Compound  Space group  System  lab value  Functional  Remark  Result
AlScTa2O8  P2, #3  +3% uniaxial strain along [001]  -  DFT (PBEsol)  -  a 4.595 Å; b lattice parameter 5.564 Å; lattice constant c 5.148 Å; ρ 7.089 g/cm³; average distance from each atom to its closest neighbor 1.939 Å; smallest first-neighbour distance of scandium 2.050 Å
Zr2As3PS12  Pm  -  -  HSE06@PBE  -  computed min. direct gap 2.291 eV
SnO  Fm-3m, #225  -  SnO (amorphous): Debye temperature = 181 K (from Mössbauer recoil-free fraction, Mössbauer spectroscopy)  r2SCAN meta-GGA  -  elastic constant C44 33.38 GPa; Poisson's ratio (Voigt–Reuss–Hill average) 0.391; longitudinal sound velocity vl (polycrystalline) 4.501 km s⁻¹; transverse sound velocity vt of the polycrystalline aggregate 1.904 km s⁻¹; elastic-constant Debye temperature TD 253.4 K
NiCdCuAl  F-43m  -  -  r2SCAN meta-GGA  doubtful: it includes the strain energy of another functional's geometry  ΔHf 0.04 eV atom⁻¹